Computed values

At the PBEsol on HSE06 geometries level, the Sn_Si–Ni_i complex in diamond cubic Si (charge +1, spin 1/2, about Cs symmetry, nucleus: Si with 4 Si at 2.34 to 2.47 Å and 1 Ni at 2.37 Å, 2.37 Å from the atom with the most spin, mean of 2 alike) (remark: sensitive to the k-mesh; the isotropic part lacks core polarization) shows an isotropic ²⁹Si hyperfine coupling a of 1.16 MHz and an axial ²⁹Si hyperfine coupling b (A∥ = a + 2b) of -2.08 MHz. According to RPBE on rescaled r2SCAN geometries, He diffusing interstitially in cubic Mo3Si in Pm-3n (remark: not checked against measurements) has a migration barrier for diffusion in three dimensions (without zero-point energy) of 0.25 eV and a migration barrier for diffusion in three dimensions (with zero-point energy from r2SCAN) of 0.23 eV. According to harmonic transition-state theory on RPBE//rev-vdW-DF2, the reaction TaCp(NH)* → Ta(NH)* + (Cp)* on N-terminated ε-TaN(10-11) (remark: the saddle has no imaginary mode on a rigid slab; a much lower path may exist) has a log10 of the forward rate constant in s⁻¹ (200 °C) of -19.8, a log10 of the forward rate constant in s⁻¹ (300 °C) of -14.3, a log10 of the forward rate constant in s⁻¹ (400 °C) of -10.4 and a log10 of the backward rate constant in s⁻¹ (300 °C, per site at unit coverages) of -2.7. According to r2SCAN-D4//ωB97X-D3(BJ), the product complex of the gas-phase ligand exchange Nb((CH3)3CN)(N(CH3)2)3 + BCl3 → Nb((CH3)3CN)(N(CH3)2)2Cl + BCl2N(CH3)2 (singlet) (remark: not checked against measurements) has an enthalpy at 298 K relative to the separated reactants of -260.9 kJ/mol. At the LAK on r2SCAN geometries level, an O atom (bonded to 1 Ga and 3 Zn; 3.21 Å from the defect) at an O vacancy holding one H (charge -1; as H on metal; the missing O was bonded to 1 In, 1 Ga and 2 Zn; nearest metals Zn at 1.9 Å, Zn at 2.0 Å, Ga at 2.0 Å, In at 2.2 Å and Zn at 2.8 Å) in amorphous In-Ga-Zn oxide (In:Ga:Zn = 1:3:6) (remark: such values missed their lab check; a learned potential made the glass; it may ionize in a larger cell; metals trap two of the electrons, and in HSE06 such forms are almost never as stable as charge +1) shows a quadrupole coupling C_Q of ¹⁷O of -2.73 MHz. According to PBEsol ΔSCF on r2SCAN+rVV10 geometries, a C atom (bonded to 3 H and O; C-O 1.48 Å) of intact adsorbed SiPh(OMe)3 on dried amorphous SiO2, with strained, exposed Si and 1.4 free OH per nm² (coverage 0.69 per nm²) (remark: not checked against measurements; one small patch, and a learned potential made the glass; the surface is metastable, as it has a lower form; at best metastable, as a reacted form is lower) has a core-level C 1s binding-energy shift (relative to C bonded to 3 H and O in gaseous SiPh(OMe)3, 1.42 Å from its heavy neighbour) of 0.72 eV. At the optB88-vdW//rev-vdW-DF2 level, the elementary step Al(N(CH3)2)2I(ads) → Al(N(CH3)2)2(ads) + I(ads) on ZrAl3(110) (D0₂₃ structure, Al termination) (remark: the same calculation in rev-vdW-DF2 missed its lab check) shows an activation barrier from the adsorbed reactant of 0.35 eV and an energy of the transition state relative to the gas-phase reactant of -2.76 eV. At the binary-encounter-Bethe (BEB) theory on G0W0 levels//ωB97X-D3(BJ) level, gaseous BMe2(tBu) (name: (tert-butyl)dimethylborane) (remark: not checked against measurements) shows an electron-impact ionization rate coefficient (Maxwellian electrons, kT = 2 eV) of 3.4e-16 m³/s, an electron-impact ionization rate coefficient (Maxwellian electrons, kT = 3 eV) of 3.3e-15 m³/s, an electron-impact ionization rate coefficient (Maxwellian electrons, kT = 5 eV) of 2.5e-14 m³/s and an electron-impact ionization rate coefficient (Maxwellian electrons, kT = 10 eV) of 1.4e-13 m³/s.